DFT results

- P21/c HfO2 with 6.25% Y on the cation sublattice, 1.56% compensating vacancies on the O sublattice and sequential dopant filling of adjacent (010) cation planes (indexed in the polar cell), variable-cell relaxation to zero stress, Hf30Y2O63 supercell: r2SCAN+rVV10 density 9.805 g/cm³, effective polar phonon frequency 342 cm-1
- solid C8H20O2Si (SMILES CC(C)(C)[Si](O)(O)C(C)(C)C), molecular crystal, space group C2/c, 8 formula units per primitive cell: rev-vdW-DF2 density 1.130 g/cm³, lattice constant along the unique axis 10.372 Å
- P21/c ZrO2 with 6.25% of the cations replaced by Sr and 12.5% by Nb, σ = 0, single SQS configuration, Zr26Nb4Sr2O64: r2SCAN+rVV10 density 5.816 g/cm³, effective polar phonon frequency 332 cm-1
- polar orthorhombic (Pca2_1) HfO2, Mg on 3.12% of cation sites, compensating O vacancies on 1.56% of O sites, uncompensated O vacancies on 3.12% of O sites, σ = 0, single SQS configuration, Hf31MgO61: r2SCAN+rVV10 density 10.286 g/cm³, effective polar phonon frequency 312 cm-1